First-principles data

compound & symmetry & system & theory & remark & result & measured \\
\hline
tetragonal LaIrSi$_3$ & I4mm & neutral vacant La site, 25 atoms/cell & vdW-DF-cx & - & DOS within ~0.4 eV of E$_F$ 0.325 states/eV per atom & - \\
monoclinic In$_3$GaTe$_4$ & Pm & ultrathin sheet, 2-layer & HSE06@PBE & - & calculated VBM–CBM gap 1.45 eV & - \\
CsPbBrCl2 & Pmn21 & - & GGA-PBE & doubtful: it includes the strain energy of another functional's geometry & alloy formation enthalpy from the Pnma parent compounds CsPbBr$_3$ and CsPbCl$_3$ 1.400 meV per atom & - \\
monoclinic Bi$_3$SbTe$_6$ & Cm & ultrathin sheet, 1-layer & PBE+D4 & - & ionisation energy 5.24 eV & - \\
rhombohedral Hg$_4$ZnS$_5$ & R3m & - & Stillinger-Weber (force field) & - & Hill shear modulus 26.19 GPa; VRH Young's modulus 70.54 GPa; C11 115.3 GPa; C12 58.33 GPa; C13 55.82 GPa; C33 119.7 GPa & - \\
cubic palladium diselenide (PdSe$_2$) & Pa-3 & neutral vacant Pd site, 24 atoms/cell & DFT-LDA & - & DOS within ~0.4 eV of E$_F$ 0.548 states/eV per atom & - \\
trigonal AgCu & P3m1 & - & EAM (force field) & - & bulk modulus K 139 GPa & - \\
MoW2Fe3Ge2 & Pmmm & - & GGA-PBE & - & total magnetic moment per atom 0.81 μ_B/atom & - \\
tetragonal Li$_4$PH & I4$_1$/a & (001) face, t$_{film}$ = 6.0 Å & WC & - & ionisation energy 3.38 eV & - \\
tetragonal Ba$_4$Sr & I4/m & (100) face, t$_{film}$ = 16.2 Å & GGA-PBEsol & - & mean nearest-neighbour distance 4.143 angstrom; height difference between the highest and lowest nuclei in the film 15.00 angstrom; smallest interatomic separation 4.087 angstrom & - \\
15R-SiC & R3m & - & HSE06@PBE & - & calculated largest gap near E$_F$ 2.895 eV; calculated E$_{LUMO}$ − E$_{HOMO}$ 2.895 eV & band gap = 2.9 eV (15R, 300 K) \\
cubic potassium sulphide (K$_2$S) & Fm-3m & neutral K self-interstitial, 24 atoms/cell & GGA-PBEsol & - & calculated largest gap near E$_F$ 2.191 eV; calculated E$_{LUMO}$ − E$_{HOMO}$ 0.000 eV & - \\
Mg3ZnO4 & Pm-3m & - & GGA-PBE & - & formation energy from the elements -2.37 eV per atom & - \\
LiAgTa2O6 & R3 & neutral Ta vacancy (site 2 of 2), 40-atom cell, from the pure elements & TPSS & doubtful: it includes the strain energy of another functional's geometry & E$_f$ 13.37 eV & - \\
tantalum hemicarbide (Ta$_2$C) & - & film, in (11-20) orientation,, ~8 Å thick, outermost Ta replaced by Hf & r²SCAN & - & work function Φ 3.19 eV & - \\
orthorhombic LiAuAsCl & Pmmn & (010) face, t$_{film}$ = 14.3 Å & GGA-PBEsol & - & work function Φ 4.86 eV & - \\
CaS & R-3m & Cl substituting for S, under +1.2% of biaxial strain in the (111) plane, 1 in 16 & PET-OMat-S (machine-learned potential) & - & substitution energy E$_{sub}$ 0.19 eV & - \\
trigonal AlGa$_5$N$_6$ & P31m & - & GGA-PBEsol & - & bulk modulus K 191 GPa & - \\
orthorhombic ZrTi$_3$N$_4$ & Cmmm & Mo-for-Zr substitution, on 1 of 4 sublattice sites & GGA-PBE & - & lattice constant a 6.119 angstrom; cell length b 8.654 angstrom; unit cell dimension c 3.061 angstrom; mean distance between the dopant and its 6 nearest neighbours 2.210 angstrom; relative change in volume per atom -1.230 % & - \\
CsLuS2 & P63/mmc & (11-20) surface, 5.9 Å film & PBEsol+D3 & doubtful: it includes the strain energy of another functional's geometry & specific surface energy 0.88 J/m2 & - \\
monoclinic hafnia & - & (010) face, t$_{film}$ = 5.2 Å & MACE-MPA-0 (machine-learned potential) & doubtful: the cell's symmetry or starting geometry may have kept it from a lower structure & specific surface energy 2.36 J/m2 & - \\
LiBO2 & P21/c & (010) surface, 6.6 Å film & LAK & - & ionisation energy 6.76 eV & - \\
manganese phosphide (MnP) & - & film, in (001) orientation,, approximately 9 Å thick & DFT-LDA & doubtful & calculated VBM–CBM gap 0.00 eV & - \\
cubic TiNbRuMo & F-43m & neutral Ti on the Mo site, 32-atom cell, μ$_i$ = μ$_i$(pure element) & PET-MAD-S 1.6 (machine-learned potential) & - & E$_f$ -0.97 eV & - \\